| compound | case | method | remark | shortest bond from adsorbate I to surface Si [Å] |
|---|---|---|---|---|
| atomic I on tetragonal-phase MoSi2(112), Si termination, precovered by 1.8 C6H6 groups per nm² | slab area 1.65 × 10⁻¹⁴ cm² per cell | rev-vdW-DF2 | an adsorbed state may be short-lived | 2.58 |